1. Ti2MoPd (Fm-3m): r²SCAN N(EF) 0.43 per eV per atom